DFT results

optB88-vdW gives LiGaSSe (#8) (remark: doubtful) an effective mass of electrons of 0.17 mₑ.
DFT (r2SCAN) gives CdZn<sub>5</sub>STe<sub>2</sub>Se<sub>3</sub> (#8) an effective mass of electrons of 0.13 mₑ.